First-principles data

cubic indium oxide, (N_O + Zn_In) complex, charge +3, spin 1/2, on the In site with 6 O at a mean 2.19 Å, about C1 symmetry, nucleus: In with 6 O at 2.10 to 2.24 Å, 3.03 Å from the atom with the most spin / PBEsol on HSE06 geometries (remark: the isotropic part lacks core polarization) / isotropic ¹¹⁵In hyperfine coupling a: 165 MHz / axial ¹¹⁵In hyperfine coupling b (A∥ = a + 2b): 7.74 MHz